Calculated properties

When Ni(iPr-amd)2 adsorbed on Al-terminated NiAl(100) (iPr-amd: N,N'-diisopropylacetamidinate) is calculated with rev-vdW-DF2 (remark: an adsorbed state has a lower form, perhaps behind a barrier; some starts fell apart, so it may be short-lived), the adsorption-induced change in zero-point energy is -0.02 eV, the Bader net charge Q_ads is -0.17 e, the Δφ on adsorption at 1.49 nm² per adsorbate is -0.71 eV and the highest harmonic vibrational frequency of the adsorbate is 3063 cm⁻¹.

We ran rev-vdW-DF2 on PtF₃/Pt(111) and found that its adsorption-induced change in zero-point energy is 0.04 eV, its Bader net charge Q_ads is -0.61 e, its Δφ on adsorption at 1.29 nm² per adsorbate is 0.84 eV and its highest harmonic vibrational frequency of the adsorbate is 565 cm⁻¹.